Q: What does r²SCAN on HSE06 geometries give for a pair made of a substitutional B atom and a substitutional N atom in Si-I (charge -1, spin 1/2, about C3v symmetry, nucleus: Si with 4 Si at 2.35 to 2.36 Å, 8.13 Å from the atom with the most spin, mean of 3 alike) (remark: sensitive to the k-mesh; rough, as it's sensitive to the k-mesh; the isotropic part lacks core polarization)?
A: The ²⁹Si a_iso is -5.43 MHz and the anisotropic HF interaction constant b for ²⁹Si (defined by A∥ = a + 2b) is -0.30 MHz.